DFT results

Within WC, orthorhombic Au2Pd2Ni3La2 (#42) (remark: doubtful: it includes the strain energy of another functional's geometry) is found to have an E_f of -0.50 eV per atom.
Within rVV10, monoclinic MoTi3S4Se2Te2 (#8) is found to have an E_f of -0.90 eV per atom.